Computed values

Formula; Space group; Functional; E_f [eV/atom]
Zn2VO4; Imma; r²SCAN+U; -2.02
Cu7Mn11O24; P1; r²SCAN+U+rVV10; -1.58